## GaN (gallium nitride), nearest-neighbor V<sub>N</sub>–Sc<sub>Ga</sub> pair, charge -1, spin 1, about Cs symmetry, nucleus: N with 4 Ga at 1.94 to 2.00 Å, 3.14 Å from the atom with the most spin
HSE06 results
remark: the ground state is unsure
principal component of A(¹⁴N) with the smallest absolute value: 19.1 MHz
¹⁴N HFC principal value A<sub>ii</sub> (second largest in magnitude): 19.3 MHz
largest-magnitude principal value of the ¹⁴N hyperfine tensor: 24.3 MHz
core contribution to A<sub>iso</sub>(¹⁴N): -1.51 MHz

## AlN (aluminum nitride), nearest-neighbor V<sub>Al</sub>–Hf<sub>Al</sub> pair, charge -1, spin 1/2, about C1 symmetry, nucleus: N with 3 Al at 1.87 to 1.89 Å, with the most spin
HSE06 results
principal component of A(¹⁴N) with the smallest absolute value: -8.53 MHz
¹⁴N HFC principal value A<sub>ii</sub> (second largest in magnitude): -8.66 MHz
largest-magnitude principal value of the ¹⁴N hyperfine tensor: 105 MHz
core contribution to A<sub>iso</sub>(¹⁴N): -37.4 MHz